Computed values

* hydroxylated monoclinic ZrO2(-111), with 4.5 bridging OH per nm², surface Zr atom (bonded to 6 O, and to N of the adsorbate; 1.3 Å below the adsorbate-free surface's top heavy atom) beside intact adsorbed SiMe2(NMe2)2, coverage 0.75 per nm²: PBEsol ΔSCF on r²SCAN+rVV10 geometries (remark: its lab check passed, but had no case like this; a bond of the surface opens; less sure for a transition metal in a compound) ΔEB(Zr 3d5/2) relative to the substrate line 0.17 eV
* Si(100)-(2×1) with every dimer capped by one OH and one H, the OH groups aligned on one side of the row, Zr atom (bonded to 4 Cl, and to 2 O of the surface) of intact adsorbed ZrCl4, coverage 0.85 per nm²: PBEsol ΔSCF on r²SCAN+rVV10 geometries (remark: not checked against measurements; less sure, as electrons probably drifted into a level that the hole pulls down; less sure for a transition metal in a compound) XPS chemical shift of Zr 3d5/2 vs. Zr bonded to 4 Cl in ZrCl4(g) -2.71 eV
* amorphous SiO2 with a surface OH density of 4.1 nm⁻², Zr atom (in C8H26N4Zr; bonded to 4 N, and to 2 O of the surface) of reacted Zr(NMe2)4 (turned into C8H26N4Zr (with H2 from the slab, on O)), coverage 0.69 per nm²: HSE06 ΔSCF on r²SCAN+rVV10 geometries (remark: not checked against measurements; one small patch, and a learned potential made the glass; the surface is metastable, as it has a lower form; other products may be lower; less sure for a transition metal in a compound) core-level Zr 3d5/2 binding-energy shift (relative to Zr bonded to 4 N in gaseous Zr(NMe2)4) 1.35 eV
* clean MgO(100), Zr atom (bonded to 4 Cl, and to O of the surface) of intact adsorbed ZrCl4, coverage 0.71 per nm²: r²SCAN ΔSCF on r²SCAN+rVV10 geometries (remark: not checked against measurements; a bond of the surface opens; less sure, as electrons probably drifted into a level that the hole pulls down; less sure for a transition metal in a compound) XPS chemical shift of Zr 3d5/2 vs. Zr bonded to 4 Cl in ZrCl4(g) -2.42 eV, electronic relaxation part of the zirconium 3d5/2 XPS shift, referenced to Zr attached to 4 Cl in ZrCl4 vapour -1.04 eV
* hydroxylated α-Al2O3(0001) (15.3 bridging OH/nm²), Zr atom (bonded to 4 N, and to O of the surface) of intact adsorbed Zr(NMe2)4, coverage 0.73 per nm²: PBEsol ΔSCF on r²SCAN+rVV10 geometries (remark: not checked against measurements; less sure for a transition metal in a compound) core-level Zr 3d5/2 binding-energy shift (relative to Zr bonded to 4 N in gaseous Zr(NMe2)4) -0.43 eV
* clean ZrN(100), surface Zr atom (bonded to 5 N; 0.1 Å below the surface's top heavy atom; one of 13 alike): r²SCAN ΔSCF on r²SCAN+rVV10 geometries (remark: its lab check passed, but had no case like this) ΔEB(Zr 3d5/2) relative to the substrate line 0.14 eV, ΔBE_initial(Zr 3d5/2) vs. substrate peak 0.26 eV, core-hole screening contribution to the Zr 3d5/2 BE shift relative to the substrate signal -0.12 eV
* clean TiN(100), Zr atom (bonded to 3 N and 5 C, and to N of the surface) of intact adsorbed ZrCp(NMe2)3, coverage 0.86 per nm²: RPBE ΔSCF on r²SCAN+rVV10 geometries (remark: not checked against measurements; less sure for a transition metal in a compound) core-level Zr 3d5/2 binding-energy shift (relative to Zr bonded to 3 N and 5 C in gaseous ZrCp(NMe2)3, after adding the adsorbate-free surface's work function) -1.91 eV
* Mo(110) surface with a 1/2 ML (2×1) oxygen overlayer in threefold sites, Zr atom (in C9H17N2Zr; bonded to 2 N and 5 C, and to 2 O of the surface) of reacted ZrCp(NMe2)3 (split into C9H17N2Zr (on Mo and O) and C2H6N (on Mo)), coverage 0.89 per nm²: RPBE ΔSCF on r²SCAN+rVV10 geometries (remark: not checked against measurements; other products may be lower; less sure for a transition metal in a compound) core-level Zr 3d5/2 binding-energy shift (relative to Zr bonded to 3 N and 5 C in gaseous ZrCp(NMe2)3, after adding the adsorbate-free surface's work function) 0.40 eV
* clean Ir(111), Zr atom (bonded to 4 Cl, and to 2 Ir of the surface) of intact adsorbed ZrCl4, coverage 0.98 per nm²: RPBE ΔSCF on r²SCAN+rVV10 geometries (remark: not checked against measurements; less sure for a transition metal in a compound) Zr 3d5/2 BE shift from Zr with 4 bonded Cl neighbors in ZrCl4 vapor (WF of the adsorbate-free surface added) -3.33 eV
* (2×2)-O_hcp/Ru(0001) at θ_O = 0.25, Zr atom (bonded to 3 N and 5 C, and to O of the surface) of intact adsorbed ZrCp(NMe2)3, coverage 0.99 per nm²: RPBE ΔSCF on r²SCAN+rVV10 geometries (remark: not checked against measurements; less sure for a transition metal in a compound) core-level Zr 3d5/2 binding-energy shift (relative to Zr bonded to 3 N and 5 C in gaseous ZrCp(NMe2)3, after adding the adsorbate-free surface's work function) 0.23 eV
* clean Al(111), Zr atom (bonded to 4 Cl, and to 4 Al of the surface) of intact adsorbed ZrCl4, coverage 0.91 per nm²: PBEsol ΔSCF on r²SCAN+rVV10 geometries (remark: not checked against measurements; less sure for a transition metal in a compound) Zr 3d5/2 BE shift from Zr with 4 bonded Cl neighbors in ZrCl4 vapor (WF of the adsorbate-free surface added) -4.67 eV
* bare AlN(10-10), Zr atom (bonded to 4 Cl, and to 2 N of the surface) of intact adsorbed ZrCl4, coverage 1.08 per nm²: HSE06 ΔSCF on r²SCAN+rVV10 geometries (remark: not checked against measurements; less sure, as electrons probably drifted into a level that the hole pulls down; less sure for a transition metal in a compound) XPS chemical shift of Zr 3d5/2 vs. Zr bonded to 4 Cl in ZrCl4(g) -2.07 eV
* gaseous zirconium tetrafluoride (ZrF4), Zr atom (bonded to 4 F), isolated molecule: HSE06 ΔSCF on r²SCAN+rVV10 geometries (remark: its lab check passed, but lacked some of these elements; less sure for a transition metal in a compound) XPS chemical shift of Zr 3d5/2 vs. Zr bonded to 4 Cl in ZrCl4(g) 1.42 eV
* amorphous InGaZnO4 with a surface OH density of 6.9 nm⁻², Zr atom (in C6H17N2OZr; bonded to 2 N and O, and to 2 O of the surface) of the adsorbed product of the step O-Zr(NEtMe)3* + H2O → O-Zr(NEtMe)2(OH)* + HNEtMe (earlier: Zr(NEtMe)4 binds at O-H and loses NEtMe as HNEtMe), coverage 0.86 per nm²: HSE06 ΔSCF on r²SCAN+rVV10 geometries (remark: not checked against measurements; one small patch, and a learned potential made the glass; the surface is metastable, as it has a lower form; the product may have lower forms; less sure for a transition metal in a compound) core-level Zr 3d5/2 binding-energy shift (relative to Zr bonded to 4 N in gaseous Zr(NEtMe)4) 0.68 eV